Computed values

| compound | case | functional | result |
|---|---|---|---|
| HfO2:Y (Pca2₁, 6.25% cation-site substitution, 1.56% of O sites vacant for charge balance) | (111) film at +3% biaxial strain, one quasi-random Hf30Y2O63 cell | r2SCAN+rVV10 | mean polar shift of the anions from ideal fluorite positions 0.221 angstrom; mean of the two in-plane normal stresses (positive in tension) 8.4 GPa |
| polar orthorhombic (Pca21) Hf0.5Zr0.5O2 with Ba on 3.12% of the cation sites and compensating vacancies on 1.56% of the O sites | (111) film at -3% biaxial strain, one quasi-random Zr16Hf15BaO63 cell | r2SCAN+rVV10 | mean polar shift of the anions from ideal fluorite positions 0.312 angstrom |
| ZrO2 (Pca2₁) doped with Ce at 6.25% of the cation sublattice | (111) film at +1% biaxial strain, one quasi-random Zr30Ce2O64 cell | r2SCAN+rVV10 | mean polar shift of the anions from ideal fluorite positions 0.268 angstrom |